First-principles data

Crystal & Symmetry & System & experiment & Theory & Computed smallest direct gap [eV] \\
\hline
trigonal calcium nitride(11$\bar{2}$0) surface & P$\bar{3}$m1 & thickness t = 7.7 Å & bulk Ca3N2 (α, anti-bixbyite, Ia-3): band gap = 1.55 eV & r2SCAN+rVV10 & 0.936 \\
RbScS$_{2}$ & - & thin film exposing the (11$\bar{2}$0) face, thickness t ≈ 10 Å & - & HISS & 3.200 \\
LiGeBiTe3 & P3m1 & (11-20) surface, 6.4 Å film & - & HSE06 hybrid DFT & 1.141 \\
rhombohedral Li$_{4}$SrAs$_{2}$(11$\bar{2}$0) surface & R$\bar{3}$m & thickness t = 6.6 Å & - & HISS & 1.404 \\